melt-quenched amorphous InGaZnO₄ (quench rate 270 K/ps), O atom (bonded to 1 In and 2 Ga; 2.39 Å from the defect) at an O vacancy holding one H (charge -1; as H on metal; the missing O was bonded to 1 In, 1 Ga and 1 Zn; nearest metals Zn at 1.6 Å, In at 2.0 Å, Ga at 2.5 Å, Zn at 3.1 Å and Zn at 3.5 Å) by LAK on r2SCAN geometries (remark: such values missed their lab check; a learned potential made the glass; it may ionize in a larger cell; metals trap two of the electrons, and in HSE06 such forms are almost never as stable as charge +1; includes a lasting rearrangement of the glass) => quadrupole coupling C_Q of ¹⁷O 5.71 MHz